R-type (parallel) bilayer GaS sliding from the AbbA BccB state to the AbbA CaaC state, εxx = εyy = -4%, atomic planes listed from the bottom, A/B/C for anions and a/b/c for cations; HSE06-D3(BJ) on r2SCAN+rVV10 geometries (remark: not checked against measurements); change in the electrostatic potential jump, upper minus lower vacuum 20.5 mV; switchable P_2D (half the absolute change in vertical dipole per area) 0.091 pC/m
parallel WSi₂N₄ bilayer sliding from AbBcBbA BcCaCcB to AbBcBbA CaAbAaC stacking, εxx = εyy = +2%, atomic planes listed from the bottom, A/B/C for anions and a/b/c for cations; HSE06-D3(BJ) on r2SCAN+rVV10 geometries (remark: not checked against measurements); change in the electrostatic potential jump, upper minus lower vacuum -320.0 mV; switchable P_2D (half the absolute change in vertical dipole per area) 1.417 pC/m